First-principles data

At the r2SCAN+rVV10, harmonic level, RuW7S16 (Amm2) shows a r2SCAN frequency of the lowest optical mode at Γ (negative values denote imaginary frequencies) of 24 cm-1, a largest vibrational wavenumber at the Brillouin-zone centre (r2SCAN, LO shift omitted) of 438 cm-1, a softest cell-doubling zone-boundary phonon in r2SCAN (imaginary frequencies given as negative) of 17 cm-1, a frequency of the leading phonon instability in r²SCAN (negative, 0 if no mode is unstable) of 0 cm-1, an upper limit of the r2SCAN phonon spectrum of 439 cm-1 and a phonon DOS centroid (r2SCAN) of 278 cm-1.
According to r2SCAN, harmonic, PrGaO3 (Pnma) has a r2SCAN frequency of the lowest optical mode at Γ (negative values denote imaginary frequencies) of 88 cm-1, a largest vibrational wavenumber at the Brillouin-zone centre (r2SCAN, LO shift omitted) of 701 cm-1, a softest cell-doubling zone-boundary phonon in r2SCAN (imaginary frequencies given as negative) of 69 cm-1, a frequency of the leading phonon instability in r²SCAN (negative, 0 if no mode is unstable) of 0 cm-1, an upper limit of the r2SCAN phonon spectrum of 701 cm-1 and a phonon DOS centroid (r2SCAN) of 325 cm-1.